DFT results

An ordered alloy with Si on 1 of 8 P sites in InP (F-43m) (neutral In8P7Si cell of symmetry F-43m, in shear on (111) along [11-2], other stresses relaxed) was studied in r2SCAN, where its length of the most stretched In–P bond at 38.5% shear strain equals 2.661 angstrom and its length of the most stretched In–P bond at 42% shear strain equals 2.680 angstrom.